Computed values

When Si on In's site in zinc-blende InP (F-43m) (charge +1, no free-carrier scattering) is calculated with HSE06 (partly with r2SCAN force constants) + T-matrix and Boltzmann transport (remark: the same calculation in r2SCAN missed its lab check on dopants that give free carriers; the defect's scattering is probably a little low), the threshold defect concentration (10% decrease in lattice thermal conductivity κ_lat, 300 K) is 5.9e+18 per cm³ and the threshold defect concentration (50% decrease in lattice thermal conductivity κ_lat, 300 K) is 8.5e+19 per cm³.
When the CH2OH adsorbate on Pt(111) is calculated with optB88-vdW//rev-vdW-DF2 (remark: the same calculation in rev-vdW-DF2 missed its lab check), the formation energy referenced to gas-phase CH4, H2O and H2 is 0.75 eV.
When C on Al's site in alpha-Al2O3 (R-3c) (charge 0, C3 symmetry) is calculated with RPBE at r2SCAN's lattice, the interatomic distance d_C–O from the defect C, averaged over 3 adjacent O atoms is 1.410 angstrom.
We ran harmonic transition-state theory on RPBE//rev-vdW-DF2 on the reaction CH3CCHC(C)O* → CH3CCHCC* + O* on Mo(321) and found that its base-10 logarithm of the forward reaction rate constant in s⁻¹ at 200 °C is 7.4, its base-10 logarithm of the forward reaction rate constant in s⁻¹ at 300 °C is 8.4, its base-10 logarithm of the forward reaction rate constant in s⁻¹ at 400 °C is 9.2 and its log10 of the backward rate constant in site⁻¹ s⁻¹ at 300 °C and unit coverages is -6.4.
We ran optB88-vdW on rev-vdW-DF2 geometries on an ordered monolayer of the thiol C7H8S (R-SH → RS* + ½ H2, R = benzyl) on bare Ru(0001) (3.17 molecules per nm², 1 per cell) (remark: not checked against measurements) and found that its monolayer formation energy per molecule from the uncoated substrate and the vapor (negative values favorable) is -2.65 eV.
We ran B2GP-PLYP-D3(BJ)//ωB97X-D3(BJ) on the gas-phase dissociative ionization e⁻ + SiF2(OH) → SiF2 + OH⁺ + 2 e⁻ (remark: not checked against measurements) and found that its thermochemical threshold at 0 K is 16.36 eV.
We ran r2SCAN+SOC + Boltzmann transport on Ta3Be2 (P4/mbm) (remark: the same calculation in r2SCAN missed its lab check; the phonons aren't converged; the mean free path is too short for Boltzmann transport to be reliable) and found that its electron-phonon resistivity at 373 K along [100] is 56.1 uOhm cm, its ρ_ph along the c axis at 373 K is 29.5 uOhm cm and its ρ_ph,avg at 373 K (average over directions) is 43.2 uOhm cm.
When the 4-cation-layer free-standing R3 HfO2(111) slab (indexed on a 5.1 × 5.1 × 5.1 Å cell, bare, faces named by its polarization as cut) is calculated with r2SCAN+rVV10 (remark: not checked against measurements; the film left that phase as it relaxed, and what it became depends on the search), the average M–O_2c bond length on the negative polar face is 1.99 angstrom, the average partial charge (Bader) of O with cation coordination number 2 at the negative polar surface is -1.25 e, the average M–O_3c bond length on the negative polar face is 2.12 angstrom, the average partial charge (Bader) of O with cation coordination number 3 at the negative polar surface is -1.33 e, the average M–O_4c bond length on the negative polar face is 2.18 angstrom and the average partial charge (Bader) of O with cation coordination number 4 at the negative polar surface is -1.33 e.